First-principles data

When sodium ozonide [P2_1] (+1% uniaxial deformation along [001]) is calculated with PET-OMat-S (machine-learned potential) (remark: without LO-TO splitting), the highest optical phonon frequency at Γ is 1052 cm-1.
When alpha-rubidium azide is calculated with r2SCAN+D3(BJ)-ATM, the ⟨ε_∞⟩ is 2.486, the isotropically averaged refractive index n(λ → ∞) is 1.577 and the double refraction (n_e − n_o) is -0.199.
When ZnGePAs [R3m] is calculated with HSE, the C33 is 126.1 GPa, the C44 is 34.42 GPa, the Poisson's ratio (Voigt–Reuss–Hill average) is 0.242, the aggregate compressional wave velocity V_P is 5.143 km s⁻¹, the polycrystalline transverse sound velocity is 2.999 km s⁻¹ and the Debye temperature from elastic wave velocities is 355.2 K.
When Sc6N3S2O [C2/m] is calculated with r²SCAN, the average DOS within approximately ±0.4 eV of the Fermi level is 0.296 states/eV per atom.